{"compound": "the gas-phase protolysis Rh(EtCp)(CO)2 + CH3CH2OH → Rh(CH3CH2O)(CO)2 + EtCpH", "system": "EtCpH: 1-ethylcyclopentadiene", "method": "transition-state theory with Eckart tunneling on ωB97M-V//ωB97X-D3(BJ)", "remark": "this method missed its lab check on rates", "log10 of the rate constant in cm³ molecule⁻¹ s⁻¹ (100 °C, high-pressure limit)": -30.4, "log10 of the rate constant in cm³ molecule⁻¹ s⁻¹ (200 °C, high-pressure limit)": -26.9, "log10 of the rate constant in cm³ molecule⁻¹ s⁻¹ (300 °C, high-pressure limit)": -24.9, "log10 of the rate constant in cm³ molecule⁻¹ s⁻¹ (400 °C, high-pressure limit)": -23.5}
{"compound": "H/Si(110) at a coverage of one H on every top-layer Si atom", "system": "etch step (*Si)(*SiH)2Si(OCH3) + HF(g) → (*Si)(*SiH)SiF(OCH3) + *SiH2 (HF breaking the Si-Si chain bond), 1.25 nm² supercell", "method": "transition-state theory on HSE06-D3(BJ)//r2SCAN+rVV10 with a ωB97M-V cluster correction", "remark": "r2SCAN+rVV10 missed its lab check on barriers", "log10 of the rate of crossing the barrier in s⁻¹ (from the gas at 1 Torr, per free site, 25 °C)": -24.6, "log10 of the rate of crossing the barrier in s⁻¹ (from the gas at 1 Torr, per free site, 250 °C)": -12.8, "log10 of the rate of crossing the barrier in s⁻¹ (from the gas at 1 Torr, per free site, 600 °C)": -6.5, "log10 of the rate constant of crossing the barrier in s⁻¹ (from the adsorbed state, 25 °C)": -18.7, "log10 of the rate constant of crossing the barrier in s⁻¹ (from the adsorbed state, 250 °C)": -5.3}
{"compound": "H2O adsorbed on Mo(321) precovered with 3.0 (CH3)3CN per nm²", "system": "1.67 nm² cell", "method": "rev-vdW-DF2", "remark": "this method missed its lab check on clean surfaces; the layer rearranges into a lower form than its reference; the search may have missed a lower arrangement of the layer; the clean surface's cell may differ in width", "change in adsorption energy from the clean surface (positive if weaker) [eV]": 0.08}
{"compound": "a free-standing (101) film of 6 cation layers cut from tetragonal (P42/nmc) Hf0.5Zr0.5O2", "system": "indexed on a 3.6 × 3.6 × 5.2 Å cell, Hf and Zr in alternate planes, 1×2 cell, bare, doped with 2 La for Hf and 1 O vacancy per 90 Å² cell, dopants in the middle layers", "method": "PBEsol on r2SCAN+rVV10 geometries", "remark": "not checked against measurements; the doped film is only metastable; its sign can depend on which middle layer the dopants took", "change on doping in the vacuum-level step (face with the higher vacuum level before doping minus face with the lower vacuum level before doping) [eV]": 0.00}
{"compound": "magnesium and tantalum co-doped ZrO2, monoclinic P21/c polymorph, 6.25% and 12.5% of cation sites respectively", "system": "cell and ions relaxed to zero stress, single Zr26Ta4Mg2O64 SQS cell", "method": "PBEsol", "remark": "not checked against measurements", "shortest edge of the pseudocubic cell [Å]": 5.098, "middle edge of the pseudocubic cell [Å]": 5.181, "longest edge of the pseudocubic cell [Å]": 5.272}
{"compound": "splitting of Si(OSiH3)2(OH)-OH (model cluster for SiO2) at its Si–O bond by the HF2⁻ anion together with the NH4⁺ cation in aqueous medium", "system": "associative route in 1 M pre-associated etchant with 3 extra explicit solvent waters", "method": "ωB97M-V/SMD//B3LYP-D4", "remark": "this method missed its lab check", "Gibbs energy barrier at 25 °C (largest rise from the reactants or any minimum reached first) [kJ/mol]": 58.2, "log10 of the Eyring rate per bond in s⁻¹ (25 °C, 1 mol/L of preassociated etchant)": 2.6}
{"compound": "Si2CN4", "space_group": "Aea2", "system": "Ta on Si's site", "method": "r2SCAN", "remark": "the spin is unsure", "local moment on the Ta atom (charge -2, in its PAW sphere) [μB]": 0.71}
{"compound": "α-cristobalite SiO2(101) with 4.9 single silanols per nm²", "system": "etch step (*O)2TiF2 + HF(g) + H2O(g) → (*O)TiF3 + *OH + H2O(g) (HF breaking the Ti-O back bond, with H2O as the proton's relay; once the site has reacted with 1 HF; Ti in place of the reacting Si atom; the site also has a dative bond to *OH), 1.63 nm² cell", "method": "r2SCAN+rVV10", "remark": "the path runs on past a lower adduct", "zero-point correction to the reaction energy (from the separated reactants to the separated products) [eV]": 0.10}
{"compound": "a Si vacancy near the interface of SiO2 on 4H-SiC(11-20)", "system": "0.7 Å into the 4H-SiC from interface 1, at a site bonded to 3 C + 1 O", "method": "HSE06", "remark": "one site in one model; this method missed its lab check", "isotropic C-13 hyperfine coupling of the atom with the most spin (charge state -2) [MHz]": 50.5}
{"compound": "Ga7AlAs8", "space_group": "F-43m, no. 216", "system": "Au substituting for Ga (AuGa), ordered compound, not a random alloy, Wyckoff site 4a, 4 × As at d_avg = 2.46 Å", "method": "r2SCAN", "remark": "this charge state isn't settled", "distance from the Au atom to its nearest neighbour, As (charge 0) [Å]": 2.48, "displacement of the Au atom from the lattice site (charge 0) [Å]": 0.06}
{"compound": "sinoite (Si2N2O)", "system": "Sc substituting for Si (ScSi), minimum-energy configuration at every charge state", "method": "HSE06", "remark": "the supercell may bias an open shell's anisotropy; not checked against measurements", "change in formation energy at a hydrostatic volume change of -1.5% (charge +1, Fermi level at the valence band top) [meV]": 120, "change in formation energy at a hydrostatic volume change of +1.5% (charge +1, Fermi level at the valence band top) [meV]": -151, "change in formation energy at -2% biaxial strain in the (001) plane (charge +1, Fermi level at the valence band top) [meV]": 184, "change in formation energy at +2% biaxial strain in the (001) plane (charge +1, Fermi level at the valence band top) [meV]": -448, "change in formation energy at -1% strain under uniaxial stress along [100] (charge +1, Fermi level at the valence band top) [meV]": 98, "change in formation energy at +1% strain under uniaxial stress along [100] (charge +1, Fermi level at the valence band top) [meV]": -115}
{"compound": "(In, Nb) co-doped SrZrO3 perovskite (1 In and 1 Nb on Zr sites per 8 f.u.)", "system": "lowest-energy configuration found, relaxed to zero stress, space group P-1", "method": "PBEsol", "remark": "not checked against measurements", "calculated band gap [eV]": 2.8}